Nb6Mn7(10-11) surface (R-3m) (8.2 Å thick film) was studied in BEEF-vdW (remark: doubtful: it includes the strain energy of another functional's geometry), where its surface energy σ equals 2.8 J m-2.
Within DFT-r2SCAN, Y5GeTe4(001) surface (I4/m) (6.0 Å thick film) is found to have a surface energy σ of 0.5 J m-2.
The (11-20) surface of MgSnF6 (R-3) (13.3 Å film) was studied in DFT-r2SCAN, where its surface energy σ equals 0.9 J m-2.
Ti3Ir2NiIn2Al(010) surface (Amm2) (12.6 Å thick film) was studied in r2SCAN-L (remark: doubtful: it includes the strain energy of another functional's geometry), where its surface energy σ equals 1.7 J m-2.
Within HISS, NbW2Mo4(100) surface (I4mm) (7.9 Å thick film) (remark: doubtful: it includes the strain energy of another functional's geometry) is found to have a surface energy σ of 4.3 J m-2.
Within EAM (force field), Pt2Au3Ag2(001) surface (C2/m) (17.0 Å thick film) is found to have a surface energy σ of 1.0 J m-2.
AgCoF4(010) surface (Cmmm) (14.5 Å thick film) was studied in r2SCAN+rVV10 (remark: not the ground state; doubtful: it includes the strain energy of another functional's geometry), where its surface energy σ equals 0.3 J m-2.
Within BEEF-vdW, Sc3Zr2Co2(001) surface (C2/m) (7.4 Å thick film) (remark: doubtful: it includes the strain energy of another functional's geometry) is found to have a surface energy σ of 1.5 J m-2.
Within DFT-r2SCAN, the (10-10) surface of LaY2ScIn4 (R-3m) (7.6 Å film) is found to have a surface energy σ of 1.0 J m-2.
The (001) surface of LuTaO4 (C2/m) (13.4 Å film) was studied in HSEsol+SOC (remark: doubtful: it includes the strain energy of another functional's geometry), where its surface energy σ equals 1.3 J m-2.
Within MACE-MPA-0 (machine-learned potential), K2HSBr(010) surface (P2_1/m) (14.4 Å thick film) is found to have a surface energy σ of 0.2 J m-2.
Within DFT-r2SCAN, Ru2PtAl3(101) surface (P4/mmm) (5.7 Å thick film) is found to have a surface energy σ of 2.6 J m-2.
PuNiC2(010) surface (Amm2) (6.8 Å thick film) was studied in rVV10, where its surface energy σ equals 2.1 J m-2.
Within vdW-DF2, MgAg8Sn2(110) surface (C2/m) (7.9 Å thick film) (remark: doubtful: it includes the strain energy of another functional's geometry) is found to have a surface energy σ of 0.6 J m-2.
The (10-10) surface of KBr3 (R-3m) (10.7 Å film) was studied in DFT-r2SCAN, where its surface energy σ equals 0.1 J m-2.
Within WC, NbW(010) surface (Cmmm) (9.1 Å thick film) (remark: doubtful: it includes the strain energy of another functional's geometry) is found to have a surface energy σ of 2.9 J m-2.